Computed values

diffusion of the pair of substitutional Cu and a vacancy on Ta sites along the (11-22) twin boundary in WC-type TaN | DFT-PBEsol (remark: not checked against measurements; not relaxed in its magnetic state) | minimum migration barrier over directions, relative to the bulk value: -0.61 eV | migration barrier in the easiest direction minus the bulk's, plus the segregation energy: -3.68 eV
diffusion of the pair of substitutional S and a vacancy on Ru sites along the coincidence interface of RuAl(110) with Ta-terminated WC-type TaN(0001), coincidence-site match of 6:10 surface cells, θ = 24.7°, TaN strain 1.6%, -0.5% | DFT-PBEsol (remark: the same calculation in r2SCAN missed its lab check; an idealized interface; the defect's lowest form includes an antisite, and might come apart; a path might leave an antisite behind) | minimum migration barrier over directions, relative to the bulk value: 1.66 eV | migration barrier in the easiest direction minus the bulk's, plus the segregation energy: 0.74 eV